Task: estimate the HSE06+D3 result for an isolated sheet of SrH₂S₂ (space group P3̄m1) (thickness 1 layer).
Answer: effective mass of electrons 0.56 mₑ

Task: estimate the DFT-r2SCAN result for Ca₂LaFe₃O₉ (space group P3̄m1).
Answer: volume 11.0 Å^3/atom

Task: estimate the HISS result for the La₂Pd₃Zn₆(101̄0) surface (space group P6̄2m) (d_slab = 6.6 Å) (remark: doubtful: it includes the strain energy of another functional's geometry).
Answer: surface energy 1.11 J/m^2

Q: What does DFT-HSE06 give for K substituting for Y (8-fold site) in Y5Ge3 (space group P63/mcm) (1 in 20)?
A: The ΔE_sub is 2.28 eV.

Q: What does DFT-PBEsol give for Ag₃PtAu₄Al₈ (space group P1)?
A: The volume is 16.6 Å^3/atom.

Q: What does DFT-HSE06 give for Ba₂Pt₃PdGe₄ (space group P4̄m2)?
A: The D(E) averaged from about 0.4 eV below to about 0.4 eV above EF is 0.438 states/eV per atom.

Task: estimate the DFT-r2SCAN result for the Zr₂BiO₂(101) surface (space group I4/mmm) (d_slab = 7.1 Å).
Answer: theoretical smallest direct gap 0.609 eV

Task: estimate the DFT-HSE06 result for Ni substituting for Rh in arsenopyrite-type RhP2 (space group P21/c) (1 in 12).
Answer: theoretical HOMO-LUMO energy gap ΔEHL 0.000 eV

Q: What does PET-MAD-S 1.6 (machine-learned potential) give for the (11-20) surface of ZrCuSn (space group P-6m2) (4.4 Å film)?
A: The surface energy is 1.50 J/m^2.

Task: estimate the DFT-HSE06 result for the (100) surface of RhAl8 (space group I4/mmm) (12.6 Å film).
Answer: electron work function 3.94 eV

Task: estimate the HISS result for Mg substituting for Ag in W4Ag (space group I4/m) (1 in 5).
Answer: D(E) averaged from about 0.4 eV below to about 0.4 eV above EF 0.530 states/eV per atom

Q: What does DFT-HSE06 give for the (11-20) surface of InAl4AsSb4 (space group R3m) (6.5 Å film)?
A: The theoretical band-gap energy is 0.68 eV.

Task: estimate the MS-B86bl result for a (110)-oriented slab of CaMgAuIn (film thickness ~12 Å, plane indexed on the ordered lattice, Cd replacing the outermost In atoms).
Answer: electron work function 3.72 eV

Task: estimate the DFT-HSE06 result for Ge8SSe3Te4 (space group Pm).
Answer: theoretical widest band gap in the vicinity of the Fermi level 0.833 eV and theoretical HOMO-LUMO energy gap ΔEHL 0.833 eV

Q: What does r²SCAN+SOC give for the HfZrW₂C₄(010) surface (space group C2/m) (d_slab = 7.9 Å)?
A: The electron work function is 3.65 eV.

Q: What does DFT-PBEsol give for the MgNi₂Al(110) surface (space group Fm3̄m) (d_slab = 6.2 Å)?
A: The surface energy is 1.57 J/m^2.